Computed values

According to r²SCAN, Cu on Os's site in OsAl (space group Pm-3m) has a Bader charge on Cu of -0.64 e, a local magnetic moment on Cu of 0 μB, a V_rel of -0.5 Å3, a minimum Cu-Al distance of 2.63 Å and a minimum Cu-Os distance of 2.98 Å.
At the ωB97M-V/SMD//B3LYP-D4 with no outer waters level, the aqueous half-reaction [WF4(OH)(H2O)] + H⁺ + e⁻ ⇌ [WF4(H2O)2] (remark: this method missed its lab check; the method's mean absolute error on like measurements is 0.49 V) shows an E⁰ vs. standard hydrogen electrode of -0.24 V.
At the HSE06 on r²SCAN geometries level, a Zn atom (bonded to 4 O; 3.34 Å from the defect) at an O vacancy holding two H (charge 0; as two H on metals; the missing O was bonded to 4 In; nearest metals In at 2.1 Å, In at 2.3 Å, In at 2.4 Å, In at 2.8 Å and Zn at 3.7 Å) in amorphous In-Zn-O with In:Zn = 2:1 (remark: such values missed their lab check; a learned potential made the glass) shows a C_Q (e²qQ/h) of ⁶⁷Zn of -23.8 MHz.
At the GGA-PBEsol level, the band of the antisymmetric C-H stretch of CH3 bonded to C (2 modes per cell) at the reacting site before the step O-H* + O-Si(nPr)Cl2* → (O)2Si(nPr)Cl* + HCl (earlier: Si(nPr)Cl3 binds at O-H and loses Cl as HCl) on amorphous SiO2 surface with 4.1 OH groups per nm² (1.5 nm² supercell) (remark: such values missed their lab check in r2SCAN+rVV10; one small patch, and a learned potential made the glass) shows a harmonic band position averaged over modes with intensities as weights of 3030 1/cm.
At the TASK on r²SCAN+rVV10 geometries level, a polar Pca2_1 Hf0.5Zr0.5O2(001) slab between the (110) faces of two molybdenum electrodes shorted together (8 cation planes thick, ordered alloy, bcc Mo strained to fit the film, abrupt single-domain model, polarization counted from cubic fluorite, with 1/2 O removed and 1/2 F added for each outermost cation at its top interface, at the top electrode) (remark: the same calculation in r2SCAN+rVV10 missed its lab check; includes any change in the interface's bonding) shows an electron barrier change ΔΦn upon polarization switching (away from the electrode minus toward it) of -0.18 eV.
According to LAK on r²SCAN geometries, an O atom (bonded to 4 Zn; 2.60 Å from the defect) at interstitial H (charge -1; as H on metal; nearest metals Zn at 1.7 Å, Zn at 1.7 Å, Zn at 1.7 Å, Zn at 3.3 Å and Zn at 3.4 Å) in amorphous In-Zn-O with In:Zn = 1:5 (remark: such values missed their lab check; a learned potential made the glass; usually not the lowest form at this charge) has a ¹⁷O NMR quadrupolar coupling parameter C_Q of 2.63 MHz.
At the harmonic transition-state theory on optB88-vdW//rev-vdW-DF2 level, cleavage of Si3H8* into SiH3SiHSiH3* + H* on a NbSi2(10-12) slab terminated by Si and pre-covered by 7.8 CH3O per nm² (1.53 nm² surface supercell) (remark: the same calculation in rev-vdW-DF2 missed its lab check on clean surfaces' barriers; the surface itself rearranges; the layer rearranges into a higher form than its reference, and a lower one may exist; the barrier may be too low, as DFT didn't follow the whole path) shows a 300 °C reverse rate constant per site at unit coverages, log10(k/s⁻¹) of 8.0.
At the RPBE//r²SCAN+rVV10 level, Ru(10-10) + 26.2 H/nm² (adsorbed on the bare surface) (surface unit cell of 0.92 nm²) (remark: r2SCAN+rVV10 missed its lab check on level shifts; r2SCAN+rVV10's magnetism here may be an artefact) shows an electronic work function of 4.73 eV and a ΔWF vs. unmodified surface of 0.16 eV.